Computed values

compound  space group  case  theory  remark  result
MnPd5  Amm2  -  HSE06  -  calculated electronic band gap 0.00 eV
RbSrSb  P6_3/mmc, hexagonal  -  LDA  -  formation energy per atom -0.91 eV atom⁻¹
Fe2Sb3  R-3c  -  GGA-PBEsol  -  lowest Γ-point phonon frequency excluding acoustic modes (imaginary reported as negative) 79.23 1/cm
C6F8O4  P-1, triclinic  under 6 GPa  CHGNet 0.3.0+D3(BJ) (machine-learned potential)  without LO-TO splitting  ω_max(Γ) 1738 1/cm
Y3IrAl3SnGe  P-6, hexagonal  ε = +1.5% along [11-20], all other strain components zero  SOGGA  -  density of states within about 0.2 eV of the Fermi energy 0.270 states/eV per atom
Ti4N2O5  I4cm, tetragonal  -  r²SCAN  -  electron effective mass 1.07 mₑ
CsZnCoH6  P312, trigonal  -  HSE06  -  calculated smallest valence-to-conduction band gap at the same k-point 3.588 eV
Rh4Fe  R-3m, rhombohedral  under 8 GPa  LDA  -  net magnetic moment μ 0.48 μB per atom
wurtzite-derived Zn2PN3  -  -1.2% uniaxial strain parallel to [100]  PET-OMAD-S (machine-learned potential)  -  total energy per atom referenced to zero strain 1.148 meV per atom; uniaxial stress (+ tensile, − compressive) -3.002 GPa
CuGa2PS2  I-4m2  -  HSE06  -  formation energy per atom -0.65 eV atom⁻¹
FePb2TaO6  I4/m  -  GGA-PBEsol  not the ground state; doubtful: the gap is so narrow that the bands may be inverted  electron effective mass 0.87 mₑ
HfTi2PdNi3As4  Pm  -  MS-B86bl  -  V/N 15.4 Å3/atom